Simulation summary

With r2SCAN+U, we obtain for Ba16Mn7ZrO32 (C2/m) (remark: the magnetic order is undecided) a maximum magnetic moment on an individual atom of 2.65 Bohr magnetons, a magnetization of 0.04 T and an E(lowest non-FM order) − E(FM) of -25 meV per magnetic atom. Calculations on spinel Fe2MnO4 (Fd-3m, cubic) with r2SCAN+U yield a maximum magnetic moment on an individual atom of 3.99 Bohr magnetons, a magnetization of 0.75 T and an E(lowest non-FM order) − E(FM) of -170 meV per magnetic atom. In the lab, it shows an ordered moment of 4.6 μB (spinel, for Mn, 4.2 K, tetrahedral A-site average, about 81% Mn, rest Fe, neutron diffraction) and a saturation magnetisation of 0.515 T (298 K).